SevenNet-0 (machine-learned potential) run on CoV2 in #225 finished: average volume per atom = 14.2 A^3/atom
LDA run on fcc cobalt metal finished: ΘD (elastic) = 557.9 K [expt.: Debye temperature 410 K (cubic)]
GGA-PBEsol run on cubic lanthanum aluminium oxide, [111] axis strained by -4.5%, remaining dimensions unchanged (remark: without LO-TO splitting) finished: highest optical phonon frequency at Γ = 755 cm⁻¹
GGA-PBEsol run on In2Ga3P2As3 in Imm2, -3% uniaxial strain along [001] finished: average volume per atom = 23.5 A^3/atom